DFT results

rev-vdW-DF2 predicts that chd adsorbed on Ru(0001) precovered with 1.3 dmbd per nm² (1.59 nm² cell, chd: 1,3-cyclohexadiene, dmbd: 2,3-dimethylbutadiene) has a net Bader charge of the adsorbate of -0.40 e, a ΔΦ_ads of -0.43 eV and a highest-frequency harmonic mode of the adsorbate of 3030 cm-1.
rev-vdW-DF2 predicts that CH3CHI adsorbed on Rh(111) precovered with 1.3 hfac per nm² (1.57 nm² cell, hfac: hexafluoroacetylacetonate) has a net Bader charge of the adsorbate of 0.20 e, a ΔΦ_ads of -0.49 eV and a highest-frequency harmonic mode of the adsorbate of 2973 cm-1.
rev-vdW-DF2 predicts that Ir(EtCp)(cod) adsorbed on Ir(211) precovered with 7.7 NH per nm² (1.82 nm² cell, cod: 1,5-cyclooctadiene) (remark: an adsorbed state may be short-lived) has a net Bader charge of the adsorbate of -0.04 e, a ΔΦ_ads of 0.15 eV and a highest-frequency harmonic mode of the adsorbate of 3151 cm-1.